Relaxed structures from a DFT study of interstitial H in amorphous In-Zn oxide (In:Zn = 1:5)

They can include metastable forms and reference structures, such as a clean host or a free molecule. Learned potentials proposed many of the starting structures, and made any amorphous part.

A periodic cell (HIn12O78Zn60, charge +1), relaxed in r2SCAN:
151
Lattice="12.2209 0 0 0 12.2209 0 0 0 12.2209" pbc="T T T"
O 5.304 6.831 0.004
Zn 7.789 1.105 0.12
Zn 3.564 5.933 0.272
In 4.903 11.762 0.282
O 5.309 1.745 0.351
Zn 10.305 6.096 0.359
O 0.452 10.231 0.537
O 2.858 4.083 0.605
Zn 6.652 5.478 0.582
O 0.045 5.773 0.561
Zn 3.385 2.215 0.695
O 11.964 0.718 0.867
In 10.77 11.113 0.907
Zn 1.486 11.881 0.944
Zn 10.209 1.905 0.983
O 10.362 8.005 1.025
Zn 0.192 3.822 1.076
Zn 1.272 8.572 1.062
In 4.954 8.582 1.231
O 7.094 9.252 1.194
O 9.22 0.166 1.277
O 8.472 5.919 1.283
O 2.967 7.626 1.308
Zn 8.406 7.899 1.582
O 7.797 2.382 1.68
O 5.49 4.714 1.943
O 10.668 3.356 2.13
O 4.926 10.733 2.151
In 5.849 2.727 2.256
Zn 2.934 4.318 2.585
Zn 0.249 5.939 2.598
O 3.703 2.455 2.659
Zn 9.299 4.8 2.693
O 0.646 7.844 2.831
O 2.009 11.799 2.796
Zn 8.509 1.009 2.876
O 0.988 4.159 2.912
Zn 6.662 10.227 2.885
O 5.67 7.619 3.035
O 10.907 10.478 2.974
Zn 2.604 7.589 3.326
In 10.836 8.242 3.303
O 8.758 8.69 3.449
Zn 5.157 5.837 3.48
O 10.709 6.075 3.524
Zn 3.547 10.821 3.488
Zn 0.233 11.481 3.602
O 7.524 11.766 3.618
O 3.158 5.817 3.798
Zn 11.194 2.467 3.887
Zn 9.158 10.674 3.86
In 2.56 1.349 3.978
O 0.453 1.205 4.254
O 6.215 2.205 4.299
Zn 7.124 7.928 4.272
O 2.972 9.18 4.328
O 9.553 1.494 4.43
O 8.54 4.586 4.534
O 4.061 0.059 4.821
Zn 6.085 0.271 4.76
Zn 8.043 2.753 4.838
Zn 1.117 4.112 4.909
O 6.338 9.676 4.863
O 5.295 4.9 5.206
Zn 10.368 5.189 5.26
O 2.659 2.948 5.426
Zn 4.73 3.064 5.373
Zn 4.619 9.067 5.444
O 11.497 3.615 5.499
O 0.439 10.863 5.455
O 10.914 8.262 5.558
Zn 7.105 5.191 5.808
Zn 3.425 5.706 5.827
O 9.364 10.933 5.784
Zn 1.924 9.823 5.943
O 1.216 5.76 5.97
O 7.473 7.118 5.999
Zn 0.694 0.52 6.072
Zn 0.248 7.328 6.071
O 4.208 7.397 6.414
Zn 11.084 10.081 6.366
In 9.391 0.652 6.508
Zn 9.292 7.585 6.595
In 7.446 10.259 6.61
O 6.431 12.076 6.654
O 8.272 2.338 6.754
O 3.597 10.162 6.87
O 11.354 0.896 7.149
O 4.725 2.075 7.097
O 10.004 5.788 7.143
In 4.269 12.137 7.062
Zn 11.588 2.823 7.288
Zn 5.937 7.237 7.281
O 1.32 8.351 7.355
O 2.097 0.641 7.52
Zn 8.982 4.031 7.649
Zn 6.528 2.492 7.737
O 7.094 4.456 7.659
O 3.121 4.843 7.65
In 2.807 2.715 7.775
Zn 3.236 8.376 7.792
O 6.191 9.127 7.822
O 8.975 9.188 7.787
Zn 1.138 5.231 7.858
O 11.75 10.386 8.182
O 0.873 3.325 8.409
Zn 0.483 12.075 8.571
O 8.722 12.081 8.734
O 10.254 3.132 8.788
O 5.486 6.46 9.034
Zn 0.351 8.726 8.995
Zn 3.75 5.802 9.139
Zn 7.694 8.419 9.057
O 4.813 11.891 9.219
In 10.224 6.386 9.271
Zn 5.174 9.998 9.285
In 10.014 10.473 9.336
Zn 6.922 5.24 9.437
O 0.042 5.815 9.358
Zn 6.827 0.135 9.525
O 8.229 6.66 9.462
Zn 9.727 1.376 9.59
O 6.845 2.042 9.575
O 3.799 8.561 9.581
O 10.781 8.351 9.77
O 11.381 0.26 9.978
O 3.538 2.469 9.975
Zn 11.63 3.947 9.991
O 1.856 11.205 10.008
Zn 3.242 0.485 10.141
Zn 5.394 7.717 10.543
O 6.67 9.223 10.46
O 2.687 5.622 10.688
H 1.204 11.271 10.724
Zn 5.529 2.687 10.791
Zn 2.311 3.689 10.903
Zn 2.628 9.408 10.868
O 10.096 5.014 10.965
O 0.989 8.33 10.961
Zn 8.604 3.799 11.143
Zn 0.913 6.368 11.081
O 6.751 4.32 11.169
Zn 12.122 1.336 11.274
O 9.326 2.055 11.421
O 0.476 3.131 11.447
O 9.716 10.268 11.45
O 6.819 11.875 11.532
Zn 11.19 8.721 11.634
Zn 7.748 10.138 11.8
O 4.144 9.901 11.936
O 2.927 0.487 12.163

A periodic cell (HIn12O78Zn60, charge +1), relaxed in HSE06:
151
Lattice="12.2209 0 0 0 12.2209 0 0 0 12.2209" pbc="T T T"
O 5.301 6.836 0.007
Zn 7.796 1.097 0.127
Zn 3.554 5.947 0.261
In 4.906 11.752 0.29
O 5.318 1.735 0.361
Zn 10.305 6.11 0.356
O 0.443 10.228 0.542
O 2.885 4.08 0.601
Zn 6.648 5.474 0.577
O 0.045 5.787 0.559
Zn 3.405 2.207 0.702
O 11.965 0.709 0.861
In 10.775 11.115 0.913
Zn 1.488 11.876 0.946
Zn 10.203 1.898 0.989
O 10.369 8.016 1.022
Zn 0.175 3.839 1.073
Zn 1.252 8.564 1.081
In 4.959 8.576 1.23
O 7.093 9.242 1.192
O 9.233 0.16 1.28
O 8.477 5.918 1.279
O 2.967 7.641 1.307
Zn 8.418 7.9 1.584
O 7.786 2.358 1.694
O 5.521 4.701 1.956
O 10.665 3.355 2.126
O 4.925 10.73 2.146
In 5.851 2.723 2.261
Zn 2.922 4.305 2.583
Zn 0.236 5.943 2.599
O 3.706 2.448 2.665
Zn 9.292 4.805 2.7
O 0.64 7.845 2.849
O 2.006 11.806 2.798
Zn 8.495 0.98 2.876
O 0.982 4.165 2.908
Zn 6.65 10.209 2.888
O 5.67 7.626 3.034
O 10.906 10.476 2.973
Zn 2.613 7.593 3.321
In 10.834 8.241 3.307
O 8.763 8.68 3.45
Zn 5.151 5.836 3.471
O 10.701 6.083 3.525
Zn 3.545 10.83 3.479
Zn 0.234 11.479 3.612
O 7.52 11.741 3.621
O 3.159 5.816 3.787
Zn 11.195 2.461 3.89
Zn 9.158 10.654 3.873
In 2.564 1.349 3.976
O 0.469 1.207 4.256
O 6.217 2.199 4.294
Zn 7.126 7.927 4.281
O 2.979 9.188 4.325
O 9.551 1.485 4.419
O 8.538 4.577 4.54
O 4.051 0.064 4.821
Zn 6.082 0.268 4.759
Zn 8.046 2.745 4.837
Zn 1.115 4.11 4.91
O 6.345 9.667 4.877
O 5.292 4.899 5.204
Zn 10.366 5.18 5.258
O 2.659 2.942 5.417
Zn 4.729 3.062 5.371
O 11.495 3.61 5.499
Zn 4.616 9.072 5.451
O 0.435 10.865 5.463
O 10.911 8.261 5.555
Zn 7.098 5.186 5.812
Zn 3.43 5.71 5.825
O 9.355 10.942 5.795
Zn 1.93 9.831 5.933
O 1.209 5.761 5.966
O 7.464 7.109 6.004
Zn 0.694 0.52 6.073
Zn 0.255 7.34 6.077
O 4.198 7.404 6.423
Zn 11.079 10.078 6.37
In 9.407 0.656 6.484
Zn 9.283 7.583 6.602
In 7.44 10.267 6.615
O 6.418 12.066 6.65
O 8.281 2.319 6.75
O 3.598 10.182 6.864
O 11.35 0.896 7.138
O 4.719 2.071 7.098
O 10.01 5.79 7.141
In 4.271 12.143 7.063
Zn 11.588 2.818 7.295
Zn 5.925 7.248 7.285
O 1.315 8.37 7.355
O 2.099 0.647 7.52
Zn 8.984 4.026 7.642
O 3.12 4.832 7.649
Zn 6.534 2.477 7.739
O 7.098 4.435 7.655
In 2.81 2.711 7.772
Zn 1.139 5.216 7.848
Zn 3.231 8.405 7.787
O 6.198 9.132 7.82
O 8.97 9.201 7.781
O 11.734 10.392 8.192
O 0.882 3.319 8.395
Zn 0.48 12.075 8.575
O 10.253 3.135 8.79
O 8.722 12.072 8.752
O 5.481 6.461 9.039
Zn 0.341 8.738 8.998
Zn 3.758 5.775 9.139
Zn 7.699 8.42 9.052
O 4.815 11.886 9.214
O 0.036 5.817 9.344
In 10.227 6.392 9.263
Zn 5.178 9.995 9.284
In 10.006 10.477 9.334
Zn 6.923 5.248 9.423
O 8.239 6.655 9.407
Zn 6.827 0.134 9.544
Zn 9.729 1.373 9.593
O 6.833 2.034 9.578
O 3.799 8.568 9.577
O 10.771 8.348 9.766
O 11.392 0.283 9.975
O 3.53 2.472 9.979
Zn 11.626 3.958 9.985
O 1.855 11.211 10.017
Zn 3.252 0.487 10.143
Zn 5.391 7.723 10.543
O 6.679 9.219 10.455
O 2.683 5.626 10.684
H 1.2 11.275 10.723
Zn 5.537 2.688 10.803
Zn 2.308 3.695 10.911
Zn 2.636 9.415 10.867
O 10.093 5.04 10.953
O 0.987 8.34 10.96
Zn 8.62 3.807 11.149
Zn 0.91 6.379 11.062
O 6.766 4.325 11.159
Zn 12.127 1.345 11.283
O 9.323 2.058 11.427
O 0.468 3.144 11.444
O 9.726 10.28 11.445
O 6.81 11.869 11.55
Zn 11.192 8.746 11.626
Zn 7.745 10.135 11.802
O 4.154 9.896 11.946
O 2.943 0.474 12.169
